Simulation summary

| Crystal | Symmetry | Method | Remark | Net moment [μB per atom] |
|---|---|---|---|---|
| Sr2HgS3 | C2, #5 | r2SCAN | - | 0.00 |
| Ca2CoO4 | Pnma, #62 | r2SCAN+U | - | 0.00 |
| ordered Na0.5Li0.5N3 | C2/m, #12 | r2SCAN | - | 0.00 |
| AgPbCu2Pd3O8 | C2/m, #12 | r2SCAN | - | 0.00 |
| ordered Mn2Br2.5Cl2.5 | Cm, #8 | r2SCAN+rVV10 | - | 1.29 |
| CaMgAl4 | P63mc, #186 | r2SCAN | - | 0.00 |
| RbAuO2 | C2/c, #15 | r2SCANh | - | 0.00 |
| ScGeSe3 | R-3, #148 | r2SCAN+rVV10 | - | 0.00 |
| InNbS2 | P-6m2, #187 | r2SCAN+rVV10 | - | 0.00 |
| BaRhSi | Pnma, #62 | optB86b-vdW | - | 0.00 |
| V3As2O9 | P4bm, #100 | r2SCAN+U+rVV10 | the magnetic order is undecided | 0.07 |
| LiMoN2 | R3m, #160 | r2SCAN+rVV10 | the magnetic order is undecided | 0.07 |
| Cs4BiSbCl12 | R3m | r2SCAN+rVV10 | - | 0.00 |
| ZrTi2Nb | Pmmn, #59 | PBE | - | 0.00 |
| KIF | I4/mmm, #139 | r2SCAN+rVV10 | - | 0.00 |
| Mn5Co8Ge3 | I4/mmm | r2SCAN | - | 1.44 |
| YSc2Si2 | Pmc21, #26 | r2SCAN | the magnetic order is undecided | 0.12 |
| NaBe2AlTe4 | Pc, #7 | r2SCAN+rVV10 | - | 0.00 |
| Fe2IrTcO8 | C2, #5 | r2SCAN | - | 0.69 |
| Cs2PtCl5 | P4/mmm, #123 | r2SCAN | - | 0.00 |
| KNiRuO4 | Pm, #6 | r2SCAN+U | - | 0.14 |
| Cs2NiPdCl6 | P-3m1, #164 | r2SCAN+U | - | 0.00 |
| Ba2Co2O5 | Cc, #9 | r2SCAN | - | 0.00 |
| AuIn2 | Fmm2, #42 | r2SCAN | - | 0.00 |
| TlCu(BF4)F2 | P21/m, #11 | r2SCAN | - | 0.00 |
| KYAgTe4 | P4/nmm, #129 | r2SCAN+rVV10 | - | 0.00 |
| LiNiCrF6 | P42nm, #102 | r2SCAN | - | 0.11 |
| K2SrHfO4 | P2/c, #13 | r2SCAN | - | 0.00 |
| NaRa3Os2O9 | P-3m1, #164 | r2SCAN | - | 0.00 |
| BaBiAs2 | C2/m, #12 | r2SCAN | - | 0.00 |
| B-type Nd2O3 | C2/m | r2SCAN | 4f moments left out | 0.00 |
| La2ZnAs4 | P-4m2, #115 | r2SCAN | - | 0.00 |